Calculated properties

Within r2SCAN, neutral palladium on the nickel site (site 6 of 7) in CoPdNi10 (space group Imm2, #44) (36-atom cell) is found to have a density of states within about 0.4 eV of the Fermi level of 1.314 states/eV per atom, a spin polarisation near the Fermi level of -77.60 %, a net spin moment of the cell of 28.32 μB and a largest spin moment on one atom of 2.074 μB.
Within HSE06, the LuVO3 perovskite(100) surface (8.3 Å film) is found to have a net magnetic moment of 0.40 μB per atom.
the LaPtGa3(100) surface (space group I4mm, #107) (6.5 Å film) was studied in MACE-MPA-0 (machine-learned potential), where its surface energy equals 1.03 J/m².
Within SOGGA, the (100) surface of CsHg2InSe4 (space group I222) (13.7 Å film) (remark: doubtful: it includes the strain energy of another functional's geometry) is found to have a surface energy of 0.29 J/m².
Within r²SCAN+D3(BJ), a sheet of LuHCl (space group R-3m) (3 layers) is found to have a density of states within about 0.2 eV of the Fermi level of 0.130 states/eV per atom.
Within r2SCAN, neutral silver on the gold site (next to 3 Ag, 4 Au and 5 Zn) in Au5Ag4Zn4 (space group P-1, #2) (26-atom cell) (remark: doubtful) is found to have a density of states within about 0.4 eV of the Fermi level of 0.295 states/eV per atom.
Within PBEsol, Rb2LiCrI6 (space group P-3m1, #164) (remark: without LO-TO splitting) is found to have a highest zone-center phonon frequency of 275 cm⁻¹.
A neutral native barium interstitial in BaMg2Ag4Zn (space group R-3m, #166) (32-atom cell) was studied in r2SCAN, where its largest shift of a host atom equals 1.440 Å.
Within HSE06, a thin film exposing the (100) face of IrSn4 (about 13 Å thick) is found to have a work function of 4.27 eV.
Within HSE06, copper on the manganese site in MnIn2GeO6 (space group R3, #146) (1 in 4) (remark: doubtful) is found to have a calculated widest gap near the Fermi level of 1.089 eV.
Vanadium on the hafnium site in HfAt4 (space group P-1, #2) (1 in 6) was studied in HSE06+D3(BJ) (remark: doubtful: it includes the strain energy of another functional's geometry), where its substitution energy equals 2.37 eV.
Within MACE-MPA-0 (machine-learned potential), vanadium on the copper site in L12 AuCu3 (space group Pm-3m, #221) (1 in 24) is found to have a substitution energy of 0.74 eV.
ordered AlAs0.4Sb0.6 (space group Cm, #8) was studied in HSE12s, where its calculated smallest direct gap equals 1.989 eV.
CoNi2 (space group I41/amd, #141) was studied in PBEsol, where its lowest optical phonon at the zone centre (negative if imaginary) equals 117.6 cm⁻¹.
Within LDA, Ir substituting for Rh in InRhF6 (space group R-3) (1 in 4) is found to have a calculated widest gap near the Fermi level of 0.897 eV and a calculated gap between filled and empty levels of 0.897 eV.
The (101) surface of Rb2PdI6 (space group I4/m) (6.3 Å film) was studied in BLYP, where its ionization potential equals 5.31 eV.
the Hf2TiC2(100) surface (space group C2/m, #12) (9.5 Å film) was studied in r2SCAN, where its surface energy equals 2.79 J/m².
Within r2SCAN, Ba6Mg7 (space group R-3m, #166) is found to have a lattice constant a of 6.814 Å and a lattice constant c of 37.94 Å.
A thin film exposing the (001) face of Ni5GeAs2 (about 11 Å thick (on the ordered crystal's own axes)) was studied in PBEsol, where its density of states within about 0.2 eV of the Fermi level equals 0.608 states/eV per atom.
Within HSE06, ScGa2AlO6 (space group C2/c) is found to have a shortest distance between two atoms of 1.818 Å.
InGaSTe (space group R3m, #160) was studied in optB88-vdW, where its mean electron effective mass equals 0.12 electron masses.
A neutral sodium vacancy defect (site 1 of 2) in Na2MnSnSe4 (space group P-4, #81) (32-atom cell, from the pure elements) was studied in r2SCAN, where its formation energy equals 2.84 eV.
Germanium on the phosphorus site (site 3 of 10) in SrSi7P10 (space group P1, #1) (1 in 20) was studied in PBEsol (remark: doubtful: the moment doesn't fit the electron count, so bands are partly filled on this k-mesh), where its net spin moment of the cell equals 0.775 μB and its largest spin moment on one atom equals 0.135 μB.
Bismuth on the zirconium site (site 1 of 2) in Zr2Ti3NbN6 (space group P3m1, #156) (1 in 8) was studied in r2SCAN, where its substitution energy equals 7.93 eV.